DFT results

Task: estimate the transition-state theory on HSE06-D3(BJ)//r2SCAN+rVV10 result for the etch step (*O)SiF3 + SF4(g) → *OSF3 + SiF4(g) (SF4 breaking the last Si-O back bond; once the site has reacted with 1 HF) on (0001) face of alpha-quartz SiO2 bearing 9.7 geminal silanols per square nanometer (supercell cross-section 1.44 nm²) (remark: r2SCAN+rVV10 missed its lab check on barriers; the saddle may be that of another motion; this method's largest rise lies between other states).
Answer: log₁₀ k at 25 °C from an intermediate, k in s⁻¹ -13.9 and log₁₀ k at 250 °C from an intermediate, k in s⁻¹ -2.2